Simulation summary

[a dielectric-dependent hybrid + SOC] KTaO₃/SrTiO₃, strained to Ba₀.₅Ca₀.₅TiO₃ (001) (remark: this method failed a lab check: barrier for electrons): CBO (SrTiO₃ relative to KTaO₃) = 0.110 eV
[r2SCAN+rVV10] PdTe₂ contact to 1L-BiOI: work per unit area to rigidly separate the interface = 0.231 J/m², interfacial separation d_int = 3.63 Å, contact work function = 4.80 eV, vacuum-level shift ΔE_vac upon sheet adsorption = -0.110 eV
[r2SCAN+rVV10] Mg(0001) (P6₃/mmc)/BaS(100) (Fm3̄m) (remark: this method failed a lab check: work of separation): W_sep = 0.463 J/m²
[r2SCAN] Sm/CdTe(110) Schottky contact: interface energy E_int = -1.85 J/m²